Computed values

| formula | space group | theory | remark | result |
|---|---|---|---|---|
| K4Ca4Bi3As | I4mm | r²SCAN | doubtful | mh* (harmonic average over directions) 3.791 m_e |
| CaAlSnH | P3m1 | PBEsol+D3(BJ) | - | mh* (harmonic average over directions) 0.233 m_e |
| BeHgGeSe4 | I-4 | r²SCAN | - | mh* (harmonic average over directions) 0.281 m_e |
| Fr2PbCl4 | I4/mmm | r2SCAN+SOC | - | mh* (harmonic average over directions) 0.344 m_e |
| Ba4SrAu2O8 | I4/mmm | TASK | - | mh* (harmonic average over directions) 1.895 m_e |
| ordered AlSi0.75Ge0.25P | Cm | AK13 | - | mh* (harmonic average over directions) 0.345 m_e |
| Ba2Bi2O2Se3 | C2/m | LDA | doubtful | mh* (harmonic average over directions) 0.466 m_e |
| Cu2GaBTe2Se2 | C2 | PBEsol | - | mh* (harmonic average over directions) 0.193 m_e; Voigt–Reuss–Hill shear modulus 34.39 GPa; VRH-averaged elastic modulus E 89.06 GPa; maximum phonon frequency at Γ (simulation cell) 534.2 cm⁻¹; ΔE_mix vs. I-4 Cu2GaBSe4 and I-4 Cu2GaBTe4 24.88 meV per atom; Poisson's ratio from the Hill-averaged bulk and shear moduli 0.295 |
| ZrPt2S2Se4 | C2/m | r2SCAN+rVV10 | - | mh* (harmonic average over directions) 1.177 m_e |
| ordered Ga0.2Al0.8Sb | R3m | r²SCAN | - | mh* (harmonic average over directions) 0.164 m_e |
| LiSrRhF6 | P312 | PBEsol | doubtful | mh* (harmonic average over directions) 7.157 m_e |
| Hg3As2Br2 | P-1 | r2SCAN+D3(BJ)-ATM+SOC | - | mh* (harmonic average over directions) 0.304 m_e |
| Li2CdCl2Br2 | Cmmm | LDA | doubtful | mh* (harmonic average over directions) 0.741 m_e |
| Sn2GeSi | P-4m2 | TASK | - | mh* (harmonic average over directions) 0.072 m_e |
| KNa2As | Fm-3m | TASK | - | mh* (harmonic average over directions) 0.551 m_e |
| SrCu2SiSe2Te2 | C2 | r²SCAN | - | mh* (harmonic average over directions) 1.422 m_e |
| ordered LuCuSTe0.5Se0.5 | Cm | PBEsol | - | mh* (harmonic average over directions) 0.272 m_e; Voigt–Reuss–Hill shear modulus 30.00 GPa; VRH-averaged elastic modulus E 77.09 GPa; Poisson's ratio from the Hill-averaged bulk and shear moduli 0.285; longitudinal sound speed in the polycrystalline material 3.708 km s⁻¹ |
| Cs4RbCuO2Te | P4/mmm | mBEEF | doubtful | mh* (harmonic average over directions) 2.535 m_e |
| ordered Mo0.25W0.75O2 | Pm-3m | HISS | doubtful | mh* (harmonic average over directions) 1.002 m_e |
| Cu2GeO3 | Cc | TASK | - | mh* (harmonic average over directions) 3.732 m_e |
| Ag2TeI4 | I4/m | v2-sregTM | doubtful | mh* (harmonic average over directions) 2.514 m_e |
| Mg3Cd2HgS6 | P3m1 | r²SCAN | - | mh* (harmonic average over directions) 0.510 m_e |
| ordered MgSn0.5Si0.5P2 | I-4 | PBEsol | - | mh* (harmonic average over directions) 0.426 m_e; Voigt–Reuss–Hill shear modulus 29.03 GPa; VRH-averaged elastic modulus E 76.22 GPa; maximum phonon frequency at Γ (simulation cell) 461.1 cm⁻¹; ΔE_mix vs. I-42d MgSiP2 and I-42d MgSnP2 3.757 meV per atom; Poisson's ratio from the Hill-averaged bulk and shear moduli 0.313 |
| ordered Al1.5In0.5SiO5 | Pnn2 | PBEsol | doubtful | mh* (harmonic average over directions) 3.215 m_e |